Simulation summary

A Ga atom (neighbours O at 1.80, 1.81 and 1.85 Å; nearest metal In at 2.99 Å; 2.04 Å from the defect) at an O vacancy (charge +1; the missing O was bonded to 3 In and 1 Ga; nearest metals In at 1.8 Å, Ga at 2.0 Å, In at 2.5 Å, In at 2.6 Å and Zn at 3.2 Å) in amorphous InGaZnO4 of low density (5.53 g/cm³) was studied in LAK on r2SCAN geometries (remark: a learned potential made the glass; this form is never the stable one in HSE06), where its spin-up minus spin-down s-electron count in the atomic PAW sphere equals 0.032 electrons, its p spin population ρ<sub>p</sub> inside the atom's PAW sphere equals 0.060 electrons and its d-orbital spin population in the atom's PAW sphere equals 0.015 electrons. Within HSE06 on r2SCAN geometries, an O atom (neighbours Ga at 1.86 Å (which has 3 O), Ga at 1.88 Å (4 O), Zn at 1.97 Å (4 O); 2.98 Å from the defect) at an O vacancy (charge +1; the missing O was bonded to 2 Ga and 1 Zn; nearest metals Ga at 1.5 Å, Zn at 2.3 Å, Ga at 2.4 Å, Ga at 3.0 Å and Zn at 3.5 Å) in amorphous Ga-Zn oxide (Ga:Zn = 5:1) (remark: a learned potential made the glass; this form is never the stable one in HSE06) is found to have a spin-up minus spin-down s-electron count in the atomic PAW sphere of 0.006 electrons and a p spin population ρ<sub>p</sub> inside the atom's PAW sphere of 0.038 electrons. A Ga atom (neighbours O at 1.83, 1.84 and 1.97 Å; H at 1.61 Å; nearest metal Zn at 2.93 Å; 1.61 Å from the defect) at an O vacancy holding one H (charge 0; as H on metal; the missing O was bonded to 1 In, 1 Ga and 2 Zn; nearest metals Ga at 1.8 Å, Zn at 2.3 Å, In at 2.5 Å, Zn at 2.5 Å and Ga at 3.4 Å) in amorphous In-Ga-Zn-O (In:Ga:Zn = 1:1:2) was studied in LAK on r2SCAN geometries (remark: a learned potential made the glass; this form is never the stable one in HSE06), where its spin-up minus spin-down s-electron count in the atomic PAW sphere equals 0.020 electrons, its p spin population ρ<sub>p</sub> inside the atom's PAW sphere equals 0.026 electrons and its d-orbital spin population in the atom's PAW sphere equals 0.003 electrons. An In atom (neighbours O at 2.03, 2.09, 2.12, 2.18 and 2.32 Å; nearest metal Zn at 3.11 Å; 3.28 Å from the defect) at interstitial H (charge 0; as H on metal; nearest metals Zn at 1.7 Å, Zn at 1.8 Å, In at 2.4 Å, Zn at 3.2 Å and In at 3.3 Å) in a-InZnO (In:Zn = 1:1) was studied in LAK on r2SCAN geometries (remark: a learned potential made the glass; the structure isn't a minimum in HSE06; this form is never the stable one in HSE06), where its spin-up minus spin-down s-electron count in the atomic PAW sphere equals -0.002 electrons, its p spin population ρ<sub>p</sub> inside the atom's PAW sphere equals -0.002 electrons and its d-orbital spin population in the atom's PAW sphere equals 0.000 electrons. A Ga atom (neighbours O at 1.81, 1.84, 1.86 and 1.86 Å; nearest metal Zn at 3.12 Å; 4.67 Å from the defect) at an O vacancy (charge +1; the missing O was bonded to 2 Ga and 1 Zn; nearest metals Zn at 1.6 Å, Ga at 1.7 Å, Ga at 3.1 Å, Ga at 3.3 Å and Ga at 3.3 Å) in a-GaZnO (Ga:Zn = 2:1) was studied in LAK on r2SCAN geometries (remark: a learned potential made the glass; this form is never the stable one in HSE06), where its spin-up minus spin-down s-electron count in the atomic PAW sphere equals 0.002 electrons, its p spin population ρ<sub>p</sub> inside the atom's PAW sphere equals 0.002 electrons and its d-orbital spin population in the atom's PAW sphere equals 0.001 electrons. An O atom (neighbours Zn at 2.08 Å (which has 5 O), Zn at 2.09 Å (4 O), In at 2.12 Å (5 O), In at 2.12 Å (6 O); 2.42 Å from the defect) at interstitial H (charge 0; as H on metal; nearest metals Zn at 1.8 Å, Zn at 1.8 Å, Zn at 1.9 Å, Zn at 2.8 Å and In at 3.2 Å) in a-InZnO (In:Zn = 1:2) was studied in HSE06 on r2SCAN geometries (remark: a learned potential made the glass; this form is never the stable one in HSE06), where its spin-up minus spin-down s-electron count in the atomic PAW sphere equals 0.004 electrons and its p spin population ρ<sub>p</sub> inside the atom's PAW sphere equals 0.082 electrons. A Zn atom (neighbours O at 1.84, 1.87 and 2.07 Å; nearest metal Zn at 2.81 Å; 2.16 Å from the defect) at an O vacancy (charge +1; the missing O was bonded to 1 Ga and 3 Zn; nearest metals Ga at 2.0 Å, Zn at 2.2 Å, Zn at 2.3 Å, Zn at 2.7 Å and Zn at 3.3 Å) in a-GaZnO (Ga:Zn = 1:2) was studied in LAK on r2SCAN geometries (remark: a learned potential made the glass; this form is never the stable one in HSE06), where its spin-up minus spin-down s-electron count in the atomic PAW sphere equals -0.001 electrons, its p spin population ρ<sub>p</sub> inside the atom's PAW sphere equals 0.004 electrons and its d-orbital spin population in the atom's PAW sphere equals 0.012 electrons. An O atom (neighbours Ga at 1.82 Å (which has 4 O), Ga at 1.83 Å (3 O), Zn at 2.19 Å (4 O); 1.87 Å from the defect) at an O vacancy holding one H (charge 0; as H on metal; the missing O was bonded to 1 Ga and 2 Zn; nearest metals Zn at 1.5 Å, Zn at 2.1 Å, Ga at 2.7 Å, Ga at 3.0 Å and Ga at 3.4 Å) in a-GaZnO (Ga:Zn = 1:1) was studied in HSE06 on r2SCAN geometries (remark: a learned potential made the glass; this form is never the stable one in HSE06), where its spin-up minus spin-down s-electron count in the atomic PAW sphere equals 0.005 electrons and its p spin population ρ<sub>p</sub> inside the atom's PAW sphere equals 0.061 electrons. Within HSE06 on r2SCAN geometries, an O atom (neighbours Ga at 1.84 Å (which has 4 O), Zn at 1.93 Å (4 O), In at 2.14 Å (5 O); H at 2.13 Å; 2.13 Å from the defect) at an O vacancy holding two H (charge +1; as two H on metals; the missing O was bonded to 2 In and 2 Zn; nearest metals Zn at 2.0 Å, In at 2.0 Å, Zn at 2.2 Å, In at 2.9 Å and Ga at 3.0 Å) in amorphous In-Ga-Zn-O (In:Ga:Zn = 1:1:4) (remark: a learned potential made the glass; the structure isn't a minimum in HSE06; this form is never the stable one in HSE06) is found to have a spin-up minus spin-down s-electron count in the atomic PAW sphere of 0.005 electrons and a p spin population ρ<sub>p</sub> inside the atom's PAW sphere of 0.105 electrons. An In atom (neighbours O at 2.09, 2.16, 2.23, 2.25, 2.26 and 2.28 Å; nearest metal Ga at 3.09 Å; 4.36 Å from the defect) at an O vacancy (charge +1; the missing O was bonded to 1 In and 2 Ga; nearest metals Ga at 1.9 Å, In at 2.6 Å, Ga at 2.8 Å, In at 3.2 Å and Ga at 3.5 Å) in amorphous In-Ga-Zn-O (In:Ga:Zn = 2:3:1) was studied in HSE06 on r2SCAN geometries (remark: a learned potential made the glass; it may ionize in a larger cell; this form is never the stable one in HSE06), where its spin-up minus spin-down s-electron count in the atomic PAW sphere equals 0.006 electrons, its p spin population ρ<sub>p</sub> inside the atom's PAW sphere equals 0.000 electrons and its d-orbital spin population in the atom's PAW sphere equals 0.000 electrons. Within LAK on r2SCAN geometries, a Zn atom (neighbours O at 1.89, 2.07 and 2.10 Å; nearest metal Ga at 2.79 Å; 1.72 Å from the defect) at an O vacancy (charge +1; the missing O was bonded to 1 Ga and 2 Zn; nearest metals Zn at 1.7 Å, Ga at 1.7 Å, Zn at 2.3 Å, Zn at 2.6 Å and Ga at 3.3 Å) in amorphous In-Ga-Zn-O (In:Ga:Zn = 1:3:6) (remark: a learned potential made the glass; this form is never the stable one in HSE06) is found to have a spin-up minus spin-down s-electron count in the atomic PAW sphere of 0.045 electrons, a p spin population ρ<sub>p</sub> inside the atom's PAW sphere of 0.045 electrons and a d-orbital spin population in the atom's PAW sphere of 0.010 electrons.